Computed values

A surface Ru atom (bonded to 6 Al and 4 Ru, and to 2 C and Co of the adsorbate; 0.2 Å above the adsorbate-free surface's top heavy atom; one of 2 alike) beside intact adsorbed CoCp2 on clean RuAl(110) slab (areal coverage of 1.00 per square nanometer) was studied in r2SCAN+rVV10 (remark: partly dissociated, with a bond stretched by over 18%; may be in another magnetic state; at best metastable, as a reacted form is lower), where its shortest Ru–Al bond equals 2.58 Å, its length of the longest ruthenium–aluminum bond equals 2.75 Å, its minimum Ru–Ru bond length equals 2.92 Å, its longest Ru–Ru bond equals 3.15 Å, its smallest r(Ru–C) to the adsorbed species equals 2.18 Å and its d_max(Ru–C) to the adsorbate equals 2.53 Å.